- a-SiO₂ with a surface OH coverage of 4.1 per nm², methoxo(methyl)bis(methylcyclopentadienyl)hafnium adsorbed on a full inhibitor layer of acetic acid (bound by AcOH + OH* → C2H3O2* + H2O; 3.4 per nm²), less one molecule per cell,, 1.45 nm² slab cell, gas phase at 10 Pa: transition-state theory on rev-vdW-DF2//r2SCAN+rVV10 (remark: not checked against measurements; one patch of a glass that a learned potential made; the slab has a lower form; with estimated vibrations) log₁₀ of the equilibrium fractional surface coverage of the undissociated molecule at 250 °C, reactions excluded -6.4